{"compound": "SrIr₂Al₅", "space_group": "Immm", "method": "DFT-r2SCAN", "optical reflectivity R at 450 nm [%]": 45, "optical reflectivity R at 550 nm [%]": 50, "optical reflectivity R at 633 nm [%]": 62, "optical reflectivity R at 650 nm [%]": 64}
{"compound": "CoCuGa₂", "space_group": "P4/mmm", "method": "DFT-r2SCAN", "optical reflectivity R at 450 nm [%]": 48, "optical reflectivity R at 550 nm [%]": 52, "optical reflectivity R at 633 nm [%]": 50, "optical reflectivity R at 650 nm [%]": 50}
{"compound": "Ag₅Au₄Al₂", "space_group": "P2/m", "method": "DFT-r2SCAN", "optical reflectivity R at 450 nm [%]": 64, "optical reflectivity R at 550 nm [%]": 70, "optical reflectivity R at 633 nm [%]": 72, "optical reflectivity R at 650 nm [%]": 72}
{"compound": "LaAuGa₃", "space_group": "I-4m2", "method": "DFT-r2SCAN", "optical reflectivity R at 450 nm [%]": 60, "optical reflectivity R at 550 nm [%]": 59, "optical reflectivity R at 633 nm [%]": 59, "optical reflectivity R at 650 nm [%]": 58}
{"compound": "ZrSnSe₃S", "space_group": "Pmn2₁", "method": "r2SCAN+rVV10", "optical reflectivity R at 450 nm [%]": 28, "optical reflectivity R at 550 nm [%]": 31, "optical reflectivity R at 633 nm [%]": 32, "optical reflectivity R at 650 nm [%]": 33}
{"compound": "AgTa₂O₆", "space_group": "P4/mmm", "method": "DFT-r2SCAN", "optical reflectivity R at 450 nm [%]": 13, "optical reflectivity R at 550 nm [%]": 10, "optical reflectivity R at 633 nm [%]": 12, "optical reflectivity R at 650 nm [%]": 11}
{"compound": "Sc3Rh4Ga2", "space_group": "P-3m1", "method": "DFT-r2SCAN", "optical reflectivity R at 450 nm [%]": 43, "optical reflectivity R at 550 nm [%]": 48, "optical reflectivity R at 633 nm [%]": 55, "optical reflectivity R at 650 nm [%]": 55}
{"compound": "LaIrIn₄", "space_group": "Cmcm", "method": "DFT-r2SCAN", "optical reflectivity R at 450 nm [%]": 53, "optical reflectivity R at 550 nm [%]": 55, "optical reflectivity R at 633 nm [%]": 59, "optical reflectivity R at 650 nm [%]": 60}